DFT results

| Formula | System | Theory | Remark | Result |
|---|---|---|---|---|
| Ir(hfac)(CO)2* → Ir(hfac)(CO)* + CO* on Ir(111) with 7.4 Si atoms nm⁻² preadsorbed | 1.61 nm² cell, hfac: hexafluoroacetylacetonate | harmonic transition-state theory on RPBE//rev-vdW-DF2 | the surface itself rearranges; the barrier may be too high, as the path starts above the reactants' lowest state; may be too fast, as any rise to the separated fragments isn't counted | log10 of the rate constant of the forward reaction in s⁻¹ at 200 °C -1.4; log10 of the rate constant of the forward reaction in s⁻¹ at 300 °C 1.4; log10 of the rate constant of the forward reaction in s⁻¹ at 400 °C 3.3 |
| decomposition of adsorbed Al(CH3)3 to adsorbed Al(CH3)2 and adsorbed CH3 on Mo(321) with 5.4 preadsorbed Al atoms per nm² | 1.11 nm² cell | harmonic transition-state theory on r²SCAN+rVV10//rev-vdW-DF2 | the same calculation in rev-vdW-DF2 missed its lab check on clean surfaces' barriers; an adsorbed state may be short-lived; it may split as it lands; the barrier may be too low, as DFT didn't follow the whole path; may be too fast, as any rise to the separated fragments isn't counted | log10 of the rate constant of the forward reaction in s⁻¹ at 200 °C 12.5; log10 of the rate constant of the forward reaction in s⁻¹ at 300 °C 12.5; log10 of the rate constant of the forward reaction in s⁻¹ at 400 °C 12.5 |
| surface reaction NH3(ads) + O(ads) → NH2(ads) + OH(ads) on Rh(100) | - | harmonic transition-state theory on r²SCAN+rVV10//rev-vdW-DF2 | the same calculation in rev-vdW-DF2 missed its lab check on barriers; the barrier may be too low, as DFT didn't follow the whole path | log10 of the forward reaction rate per site in s⁻¹ at unit coverages and 200 °C 6.3; log10 of the forward reaction rate per site in s⁻¹ at unit coverages and 300 °C 7.1; log10 of the forward reaction rate per site in s⁻¹ at unit coverages and 400 °C 7.7; common logarithm of the rate constant of the back reaction in s⁻¹ per site, at 300 °C and unit coverages 6.4 |
| reaction Ru(cymene)(chd)* + O* → Ru(cyclo[CH2CHCHCHCHCH])(cymene)* + OH* on Ru(0001) precovered with 5.0 O per nm² | 1.59 nm² cell, chd: 1,3-cyclohexadiene, cymene: p-cymene | harmonic transition-state theory on rev-vdW-DF2 | this method missed its lab check on clean surfaces' barriers; may be too fast, as any rise to the separated fragments isn't counted | log10 of the forward reaction rate per site in s⁻¹ at unit coverages and 200 °C 1.3; log10 of the forward reaction rate per site in s⁻¹ at unit coverages and 300 °C 3.4; log10 of the forward reaction rate per site in s⁻¹ at unit coverages and 400 °C 4.9 |